InP doped with carbon to a concentration of 1×10¹⁵ cm⁻³ at a strain of +0.5%
functional: VASP (r2SCAN)
BE: 38.2 meV
root-mean-square radius: 2.65 nm
dopant freeze-out temperature: 72.1 K

Ti on GaP(110)
functional: our DFT code (r2SCAN)
Schottky barrier to the conduction band: 1.40 eV
lab value: Ti on GaP: Schottky barrier for electrons 1.12 eV (300 K)

LuCoNi (Imma)
functional: DFT (r2SCAN)
largest local moment: 1.44 Bohr magnetons
μ_0M: 0.31 T
spin polarization ratio at the Fermi energy (absolute value): 48 %
energetic preference for ferromagnetism over the lowest-lying alternative ordering: 6 meV per magnetic atom

lanthanum thorium nitride (LaTh3N5) (R3m)
functional: DFT (r2SCAN)
theoretical density: 9.56 g cm⁻³
formation energy ΔE_cp relative to the most competing phases: 1 meV per atom
cohesive energy: 6.83 eV per atom

Sc2S3-type Lu2Se3, interstitial H atom (H_i)
functional: the study of a defect (r2SCAN+rVV10, against HSE06's band edges)
ΔH_f of the defect at E_F = E_VBM + E_g/2 in its most favorable growth limit: 1.51 eV

rhodium cadmium telluride (Rh2CdTe) (P4/nmm), (001) facet
functional: PET-MAD, on a structure that it relaxed and DFT didn't
MLIP adsorption energy E_ads of O at the MLIP-relaxed geometry: 2.50 eV
adsorption energy E_ads of OH (structure optimized and energy computed with a machine-learning interatomic potential): 1.40 eV
difference in adsorption energies (O minus OH) from geometry optimisation with a machine-learned force field: 1.10 eV

Cd2HgBr4Cl2 (R-3m)
functional: r2SCAN+rVV10
theoretical density: 5.46 g cm⁻³
formation energy ΔE_cp relative to the most competing phases: 13 meV per atom
cohesive energy: 2.32 eV per atom

Hg4SiO4 (I41/a)
functional: r2SCAN+rVV10
volume: 19 Å3/atom